{"formula": "Sn4Ge2S3Te3", "sg": "No. 10", "case": "at a pressure of 3 GPa", "xc": "WC", "calculated band gap [eV]": 0.00}